First-principles data

Formula; Symmetry; Case; Method; Remark; Smallest-magnitude principal component of A(²⁷Al) [MHz]; ²⁷Al principal hyperfine constant A_ii (middle in magnitude) [MHz]; ²⁷Al principal hyperfine constant A_ii (largest in magnitude) [MHz]
α-Al2O3; -; substitutional Y on the Al site neighboring substitutional Zr on the Al site, charge -1, spin 1, about C1 symmetry, nucleus: Al with 6 O at 1.84 to 2.02 Å, 3.55 Å from the atom with the most spin; HSE06; the isotropic part lacks core polarization; 9.52; 9.68; 11.5
HfO2; Pca21; Al on Hf's site next to Y on Hf's site, charge -1, spin 1/2, about C1 symmetry, nucleus: Al with 6 O at 1.90 to 2.04 Å, part of the defect, 1.9 Å from the atom with the most spin; HSE06; "this charge is never the stable one; the electron may be partly the host's own; the isotropic part lacks core polarization"; -28.5; -31.0; -31.5
wurtzite AlN; P63mc; B on Al's site next to Be on Al's site, charge 0, spin 1/2, about C1 symmetry, nucleus: Al with 4 N at 1.88 to 1.93 Å, 4.3 Å from the atom with the most spin; HSE06; the isotropic part lacks core polarization; 9.03; 9.08; 17.2